Q: What does PBEsol on HSE06 geometries give for a defect pair of a Lu dopant on a Hf site and a La dopant on a Hf site in monoclinic HfO2 (charge -1, spin 1/2, about C1 symmetry, nucleus: La with 7 O at 2.24 to 2.45 Å, part of the defect, 2.3 Å from the atom with the most spin) (remark: this charge is never the stable one)?
A: The Voronoi atomic spin population ρ is 0.036 electrons.